Computed values

Crystal	Symmetry	Case	Theory	Remark	Result	experiment
PdPtSi2	Pmn21	-	PBEsol	-	DOS within ~0.4 eV of E_F 0.278 states/eV per atom	-
diamond cubic elemental silicon	Fd-3m	-	PBEsol	-	a-axis lattice constant 5.434 Å; density 2.326 g/cm3; mean nearest-neighbor separation 2.353 Å; average distance from Si to its 4 nearest neighbors 2.353 Å	a = 5.43 Å (diamond, 300 K), density = 2.33 g/cm³ (bulk)
hexagonal-diamond Ge	P63/mmc	(11-20) surface, 8.1 Å film, hydrogen-capped	PBE	-	distance between the slab's top and bottom atomic planes, not counting H 5.980 Å; shortest distance between non-H atoms 2.462 Å	-
CoCuP2Y(100) surface	I-4m2	3.9 Å thick layer	PBEsol	-	WF 4.69 eV	-
sodium lutetium sulfide (NaLuS2)	R-3m	(11-20) face, 3.8 Å thick layer	LDA	-	electron affinity 3.00 eV	-
Co3NiCu	Imm2	-	EAM (force field)	-	lowest Γ-point phonon frequency excluding acoustic modes (imaginary reported as negative) 101.1 cm^-1	-
Pd	Fm-3m	(001) surface, 5.9 Å film	MEAM (force field)	-	specific surface energy 1.74 J m⁻²	Pd (fcc, Fm-3m): mean surface energy = 2.1 J/m²
WMoO4	Cmmm	(010) surface, 14.0 Å film	PBEsol+U	doubtful: it includes the strain energy of another functional's geometry	specific surface energy 1.48 J m⁻²	-
Ge4N4OS	Cm	neutral Vac_Ge (4-fold site), 30-atom cell, μ_i = μ_i(pure element)	LDA	-	formation enthalpy 10.58 eV	-
body-centered cubic wolfram(111) surface	-	3.6 Å thick layer	SevenNet-0 (machine-learned potential)	-	specific surface energy 4.81 J m⁻²	W (Im-3m): mean surface energy = 2.9 J/m² (crystal-vapor)
TiSiC2	P63mc	(10-10) surface, 5.5 Å film	PET-OMat-S (machine-learned potential)	-	specific surface energy 1.53 J m⁻²	-
Si5Sn	P31m	-	HSE06@PBE	-	calculated maximum bandgap in the neighbourhood of the Fermi energy 0.928 eV; calculated energy gap between occupied and unoccupied states 0.928 eV	-